Computed values

IrPZr in Pnma, no. 62, (100) face, thickness t = 6.5 Å / r2SCAN / surface energy 2.4 J/m2
Au₂Ge₂Sr in P4/nmm, no. 129, (110) face, thickness t = 4.4 Å / r2SCAN+SOC (remark: doubtful: it includes the strain energy of another functional's geometry) / surface energy 0.8 J/m2
AsCuSr in P6̄m2, no. 187, (112̄0) face, thickness t = 4.2 Å / vdW-DF2 (remark: doubtful: it includes the strain energy of another functional's geometry) / surface energy 0.7 J/m2
HfInPd₂ in P4/mmm, no. 123, (110) face, thickness t = 7.1 Å / HSE06 (remark: doubtful: it includes the strain energy of another functional's geometry) / surface energy 1.2 J/m2